First-principles data

r2SCAN predicts that P on Si's site next to interstitial C in 4H-SiC (space group P63mc) (4H polytype, charge -1, on the Si site with 4 C at 1.89 to 1.90 Å) (remark: such values missed their lab check) has a C 1s BE shift vs. defect-free bulk in the initial-state approximation (single atom 3.2 Å from the defect centre, higher-valued of 2 environments at this distance) of -0.72 eV, a C 1s initial-state CLS (binding-energy scale, perfect-crystal reference) of one atom at a distance of 4.4 Å from the defect centre of -0.75 eV and a C 1s initial-state CLS (binding-energy scale, perfect-crystal reference) of one atom at a distance of 4.5 Å from the defect centre of -0.71 eV.